{"compound": "Ta2SnSe4", "space_group": "#44", "system": "+3.6% (100) biaxial strain", "method": "DFT (r2SCAN)", "lattice parameter along the a axis [Å]": 3.422, "lattice parameter b [Å]": 16.58, "c lattice constant [Å]": 6.287, "mass per unit volume [g/cm3]": 7.415, "mean nearest-neighbor separation [Å]": 2.643, "shortest Sn–neighbor distance in the first coordination shell [Å]": 2.899}